Mo3VSe5Te3 [Pm, no. 6] by r²SCAN+D3(BJ) -> average nearest-neighbor distance around Mo (CN = 6) 2.602 Å